First-principles data

Ag2ZnO4 [I41/a] / MACE-MPA-0 (machine-learned potential) / volume per atom 12.1 Å^3/atom
ZrTiIr4Cu2 [P4/mmm], +1% biaxial strain in the (100) plane / MACE-MPA-0 (machine-learned potential) / volume per atom 14.8 Å^3/atom